Computed values

Calculations on SrMoO4(001) (I41/a) deposited on Sr3Ti2O7(001) (I4/mmm) with r2SCAN+rVV10 with HSE06 band edges yield a valence offset (film less substrate) of -2.08 eV and a conduction offset (film less substrate) of -0.35 eV.

Calculations on I4/mmm K2HgO2(001) on P-43m Cu3VSe4(100) with r2SCAN+rVV10 with HSE06 band edges yield a valence offset (film less substrate) of -0.47 eV and a conduction offset (film less substrate) of 1.12 eV.

With r2SCAN+rVV10, we obtain for CuGaTe2(103) (I-42d) deposited on AgAlSe2(103) (I-42d) (remark: not checked against measurements) a valence offset (film less substrate) of 1.21 eV and a conduction offset (film less substrate) of 0.05 eV.

With HSE06 hybrid DFT, we obtain for ZnSnSb2(100) (I-42d) deposited on AgInTe2(001) (I-42d), lattice match 2 (remark: not checked against measurements) a valence offset (film less substrate) of 0.22 eV and a conduction offset (film less substrate) of -0.22 eV.

With r2SCAN+rVV10 with HSE06 band edges, we obtain for SrMg2Sb2(0001) (P-3m1) deposited on NiF2(101) (P42/mnm) a valence offset (film less substrate) of 3.69 eV and a conduction offset (film less substrate) of -1.00 eV.

With r2SCAN+rVV10 with HSE06 band edges, we obtain for YFeO3(100) (Pnma) deposited on YCrO3(100) (Pnma) a valence offset (film less substrate) of -0.32 eV and a conduction offset (film less substrate) of -1.12 eV.

Calculations on CsAuCl3(001) (I4/mmm) deposited on BaSb2O6(10-12) (P-31m) with r2SCAN+rVV10 with HSE06 band edges yield a valence offset (film less substrate) of 2.52 eV and a conduction offset (film less substrate) of -1.50 eV.

With r2SCAN+rVV10 with HSE06 band edges, we obtain for InSb(110) (F-43m) deposited on La2Zr2O7(110) (Fd-3m) a valence offset (film less substrate) of 3.35 eV and a conduction offset (film less substrate) of -2.11 eV.

With r2SCAN+rVV10 with HSE06 band edges, we obtain for HfSe3(101) (P21/m) deposited on HfGeTe4(010) (Cmc21) a valence offset (film less substrate) of -0.44 eV and a conduction offset (film less substrate) of -0.26 eV.

With r2SCAN+rVV10 with HSE06 band edges, we obtain for YF3(101) (Pnma) deposited on InSe(0001) (P63/mmc) a valence offset (film less substrate) of -4.78 eV and a conduction offset (film less substrate) of 4.41 eV.

With r2SCAN+rVV10 with HSE06 band edges, we obtain for R-3 CrCl3(0001) on P-3m1 CaMg2Sb2(0001) a valence offset (film less substrate) of -3.07 eV and a conduction offset (film less substrate) of -0.33 eV.

Calculations on SrMg2As2(0001) (P-3m1) deposited on TeO2(110) (P41212) with r2SCAN+rVV10 with HSE06 band edges yield a valence offset (film less substrate) of 1.86 eV and a conduction offset (film less substrate) of -0.41 eV.